Calculated properties

According to DFT (r2SCAN), Ca3 Ge1 Si5 Y1 (Amm2) has a net moment of 0.00 μB/atom.